Computed values

Task: estimate the r²SCAN on HSE06 geometries result for an interstitial rhodium atom in Si (charge +1, spin 1, about Td symmetry, nucleus: Si with 4 Si at 2.35 to 2.36 Å, 4.54 Å from the atom with the most spin, mean of 12 alike).
Answer: net spin on the atom (in its Voronoi cell) 0.021 electrons